Simulation summary

Q: What does PET-MAD-S 1.6 (machine-learned potential) give for Mg5 S2 Te4 Zn1 in P3m1?
A: The formation energy is -1.14 eV atom⁻¹.

Task: estimate the PBEsol result for PtNi9 in P-6m2 (spins ferromagnetic).
Answer: formation energy 0.07 eV atom⁻¹
Experiment gives Pt0.1Ni0.9 (alloy, Fm-3m) a formation enthalpy of -2.72 kJ/mol (298 K, solid solution, from solid Pt and Ni).

Task: estimate the r²SCAN-L result for Ac1 Bi1 K2 Te4 in P2/m (remark: doubtful: it includes the strain energy of another functional's geometry).
Answer: formation energy -1.20 eV atom⁻¹

Task: estimate the MS0 result for F5 In1 Mg1 in Immm.
Answer: formation energy -2.91 eV atom⁻¹

Q: What does PET-OMat-S (machine-learned potential) give for Al5 As2 N1 P2 in R3m?
A: The formation energy is -0.50 eV atom⁻¹.

Q: What does PET-OMAD-S (machine-learned potential) give for As6 Ga1 In6 Sb1 in R3m?
A: The formation energy is -0.17 eV atom⁻¹.

Task: estimate the LDA result for Fe2 Ni1 Pt1 in P4/mmm.
Answer: formation energy -0.12 eV atom⁻¹

Task: estimate the HSE06 result for Ag1 Ga1 La2 in Fm-3m.
Answer: formation energy -0.47 eV atom⁻¹

Q: What does PBEsol give for Co1 Cr1 F6 in R-3?
A: The formation energy is -2.22 eV atom⁻¹.

Q: What does WC give for C4 Ta1 Ti1 W2 in C2/m (remark: doubtful: it includes the strain energy of another functional's geometry)?
A: The formation energy is -0.45 eV atom⁻¹.

Task: estimate the OFR2 result for Nb1 Se6 Te2 Zr3 in P3m1 (remark: doubtful: it includes the strain energy of another functional's geometry).
Answer: formation energy -1.08 eV atom⁻¹

Q: What does PET-OMat-S (machine-learned potential) give for Cu1 In1 Ir1 Ti1 in F-43m?
A: The formation energy is -0.34 eV atom⁻¹.

Task: estimate the PBEsol result for CdZnSSe in P2/m.
Answer: formation energy -0.45 eV atom⁻¹

Task: estimate the r²SCAN+D3(BJ) result for C8H8O2S2 in P-1.
Answer: formation energy -0.22 eV atom⁻¹

Task: estimate the SevenNet-l3i5 (machine-learned potential) result for KBe2BO3Cl2 in R32.
Answer: formation energy -2.38 eV atom⁻¹

Task: estimate the PBEsol result for F3 H1 Na4 in Pm-3m.
Answer: formation energy -2.09 eV atom⁻¹

Q: What does HSE06 give for Al2 Be1 P2 in P63/mmc?
A: The formation energy is -0.12 eV atom⁻¹.

Q: What does MACE-MPA-0 (machine-learned potential) give for Ge2 Nb2 O7 in C2/m?
A: The formation energy is -2.08 eV atom⁻¹.

Task: estimate the r²SCAN+rVV10 result for Bi1 O3 Ti1 in Pm-3m.
Answer: formation energy -2.20 eV atom⁻¹

Q: What does HSE06 give for Hf2 Nb1 Se3 Te3 in P3m1 (remark: doubtful: it includes the strain energy of another functional's geometry)?
A: The formation energy is -1.05 eV atom⁻¹.

Task: estimate the SevenNet-l3i5 (machine-learned potential) result for Co1 Fe7 in Fm-3m.
Answer: formation energy -0.04 eV atom⁻¹

Task: estimate the r²SCAN+rVV10 result for Mo2SbTe3 in P-3m1 (remark: doubtful: two programs disagree under rev-vdW-DF2).
Answer: formation energy 0.16 eV atom⁻¹

Task: estimate the PBEsol result for Hg2 Pb4 Se1 Te5 in P3m1.
Answer: formation energy -0.15 eV atom⁻¹

Q: What does r²SCAN give for YCd2Al2 in I4/mmm?
A: The formation energy is -0.23 eV atom⁻¹.